hybrid DFT (HSE06) gives ScRu4Sn6(001) surface [I-42m, No. 121] (14.6 Å film) a calculated band gap Eg of 0.0 eV.
HISS predicts that protactinium(IV) oxide [Fm-3m, No. 225] has a calculated band gap Eg of 0.0 eV.